Simulation summary

| Compound | Case | Theory | Remark | min(apc, bpc, cpc) [Å] | Pseudocubic lattice parameter bpc, with apc ≤ bpc ≤ cpc [Å] | Longest pseudocubic axis [Å] |
|---|---|---|---|---|---|---|
| P42/nmc ZrO2 containing 3.12 cation% Gd, 3.12 cation% Ga and compensating vacancies on 1.56% of O sites | stress-free, one quasi-random Zr30GdGaO63 cell | r2SCAN+rVV10 | not checked against measurements | 5.088 | 5.092 | 5.190 |
| tetragonal HfO2:In,Nb (P42/nmc, 6.25% In and 6.25% Nb relative to all cations) | stress-free, one quasi-random Hf28In2Nb2O64 cell | r2SCAN+rVV10 | not checked against measurements; the tetragonal cell is distorted, and is tetragonal only on average | 5.058 | 5.065 | 5.199 |
| tetragonal ZrO2:Ga,Ta (P42/nmc, 12.5% Ga and 12.5% Ta relative to all cations) | stress-free, one quasi-random Zr24Ga4Ta4O64 cell | r2SCAN+rVV10 | not checked against measurements | 5.034 | 5.038 | 5.235 |
| P42/nmc ZrO2 containing 12.5 cation% Y, 6.25 cation% Ce and compensating vacancies on 3.12% of O sites | stress-free, one quasi-random Zr26Y4Ce2O62 cell | r2SCAN | not checked against measurements; the tetragonal cell is distorted, and is tetragonal only on average | 5.154 | 5.170 | 5.204 |
| tetragonal (P42/nmc) ZrO2 with Ti on 12.5% of the cation sites | clamped to the polar phase's (111) plane at +2% biaxial strain, in its own lowest orientation, one quasi-random Zr28Ti4O64 cell | PBEsol | not checked against measurements; the tetragonal cell is distorted, and is tetragonal only on average | 5.056 | 5.075 | 5.256 |
| ZrO2 + 3.12 at.% La + 3.12 at.% Ta (cation basis), orthorhombic Pbca, antipolar | stress-free, one quasi-random Zr30LaTaO64 cell | PBEsol | not checked against measurements | 5.039 | 5.086 | 5.257 |
| lanthanum-doped tetragonal Hf0.5Zr0.5O2 (space group P42/nmc) with La on 6.25% of its cation sites and compensating vacancies on 1.56% of its O sites | clamped to the polar phase's (111) plane at -3% biaxial strain, in its own lowest orientation, one quasi-random Hf15Zr15La2O63 cell | r2SCAN+rVV10 | not checked against measurements; the tetragonal cell is distorted, and is tetragonal only on average | 5.134 | 5.142 | 5.327 |
| vacancy-compensated Y-doped Hf0.5Zr0.5O2 in the antipolar Pbca structure, 6.25% Y on cation sites, 1.56% V_O on O sites | clamped to the polar phase's (001) plane at -3% biaxial strain, in its own lowest orientation, one quasi-random Hf15Zr15Y2O63 cell | r2SCAN | not checked against measurements | 4.915 | 5.120 | 5.312 |